Calculated properties

[r²SCAN] TiSn3S4Te2Se2 in Cm (remark: doubtful: it includes the strain energy of another functional's geometry): energy of mixing from TiSn3S4Te4 and TiSn3S4Se4 in the R3m structure = -7.775 meV/atom